Calculated properties

When S5O4 [I-4] is calculated with rev-vdW-DF2, the calculated band gap is 1.01 eV.
When Ba2PbCl6 [No. 189] is calculated with HSE, the calculated band gap is 5.03 eV.
We ran r²SCAN+rVV10 on TlAg2AlS4 [I-4] and found that its calculated band gap is 0.88 eV.
We ran r²SCAN on Rb2B2S3O13 [No. 5] and found that its calculated band gap is 6.67 eV.
We ran HSE on AuSbCl7 [No. 5] and found that its calculated band gap is 2.28 eV.
We ran r²SCAN on BaPa2O6 [No. 225] and found that its calculated band gap is 3.45 eV.
When CuZnVSe4 [No. 82] is calculated with r²SCAN+rVV10, the calculated band gap is 0.00 eV.
We ran HSE on Al4HfO8 [No. 12] and found that its calculated band gap is 5.55 eV.
When HoLuS3 [No. 146] is calculated with HSE (remark: 4f levels left out), the calculated band gap is 3.05 eV.
When CaCu2MnO6 [No. 12] is calculated with r²SCAN+U, the calculated band gap is 1.12 eV.
When LiSnCl3 [No. 173] is calculated with HSE, the calculated band gap is 4.41 eV.
We ran r²SCAN+D4 on TeS7Cl2 [No. 8] and found that its calculated band gap is 2.24 eV.
We ran HSE on CdSiN2 [Pna21] and found that its calculated band gap is 2.81 eV.
We ran GGA-PBEsol on PdRhO4 [No. 10] and found that its calculated band gap is 0.00 eV.
We ran r²SCAN on Al2AsTe [No. 194] and found that its calculated band gap is 1.26 eV.
When Pt2SeBr2 [No. 15] is calculated with DD-r²SCANH with spin-orbit coupling, the calculated band gap is 1.71 eV.
When Mg3Zn3As4 [P3m1] is calculated with HSE, the calculated band gap is 0.89 eV.
When KCuTh(CN2)3 [No. 173] is calculated with r²SCANh, the calculated band gap is 3.46 eV.
We ran HSE on Ra3AsAt3 [No. 47] and found that its calculated band gap is 1.68 eV.
When KNbS2 [No. 194] is calculated with HSEsol, the calculated band gap is 1.21 eV.
We ran GGA-PBE on NiAlGe [No. 216] and found that its calculated band gap is 0.00 eV.
When NaAlSi3O8 [No. 3] is calculated with r²SCAN, the calculated band gap is 5.66 eV.
When RbLuI4 [P2/c] is calculated with HSEsol, the calculated band gap is 4.36 eV.
When VBrCl [No. 57] is calculated with r²SCAN+U+rVV10, the calculated band gap is 2.42 eV.
We ran r²SCAN+rVV10 on Ba2HfTe4 [No. 65] and found that its calculated band gap is 0.99 eV.
When BaAgAs [No. 194] is calculated with HSE, the calculated band gap is 0.59 eV.
We ran r²SCAN on CuVS2 [P63mc] and found that its calculated band gap is 0.39 eV.
We ran r²SCAN+U on RbLiMnI4 [No. 82] and found that its calculated band gap is 3.66 eV.
When ZrO2 [P42/nmc] is calculated with an optimally tuned hybrid with spin-orbit coupling, the calculated band gap is 6.17 eV. When it is measured, the band gap is 5.8 eV (tetragonal).
We ran r²SCAN on CoO(OH) [No. 31] and found that its calculated band gap is 1.22 eV.
We ran HSE on CuReN2 [No. 194] and found that its calculated band gap is 1.30 eV.
We ran r²SCAN on rutile FeO2 (treated as non-magnetic) and found that its calculated band gap is 0.00 eV.